r2SCAN run on As at the Σ11 (332)[1-10] symmetric tilt grain boundary in bcc Mo, one solute atom per 0.93 nm² (remark: only its sign was checked against measurements) finished: ΔW_sep per solute atom (Rice-Wang), solute at the most stable site of either fracture surface, negative for embrittlement = -2.00 eV, ΔW_sep per unit area with the solute on its preferred fracture surface, at the most stable site = -0.34 J/m²